Computed values

crystal & system & theory & remark & result \\
\hline
low-density amorphous InGaZnO$_4$ (5.24 g/cm³) & O atom (bonded to 3 In and 1 Ga; to 1 In, 1 Ga and 1 Zn without the defect; 3.68 Å from the defect) at interstitial H (charge -1; as a hydroxyl; nearest metals Zn at 2.6 Å, In at 2.7 Å, In at 2.7 Å, Ga at 3.0 Å and Ga at 3.3 Å) & HSE06 on r2SCAN geometries & such values missed their lab check; a learned potential made the glass; metals trap two of the electrons, and in HSE06 such forms are almost never as stable as charge +1; includes a lasting rearrangement of the glass & electric quadrupole coupling constant C_Q of the O-17 nucleus -3.15 MHz \\
non-crystalline In–Ga–Zn oxide with [In]:[Ga]:[Zn] = 3:1:1 & O atom (of a hydroxyl; neighbours Ga at 1.94 Å (which has 4 O), Zn at 2.06 Å (4 O); H at 0.972 Å; 0.97 Å from the defect) at interstitial H (charge +1; as a hydroxyl; nearest metals Ga at 2.4 Å, Zn at 2.7 Å, Zn at 2.8 Å, Zn at 2.9 Å and Ga at 3.0 Å) & HSE06 on r2SCAN geometries & such values missed their lab check; a learned potential made the glass; the sign means little, as η is near 1 & electric quadrupole coupling constant C_Q of the O-17 nucleus -6.21 MHz; asymmetry parameter of the nuclear quadrupole interaction 0.90 \\